We ran DFT-PBEsol on the (10-10) surface plane of hexagonal Hg2Na (P6/mmm) (13.4 Å film) and found that its vacuum work function is 3.86 eV.

When Si on the P site (Si_P) in NaCl-type PSn (1 in 16) is calculated with DFT-PBE (remark: doubtful: it includes the strain energy of another functional's geometry), the energy of substitution is 0.74 eV.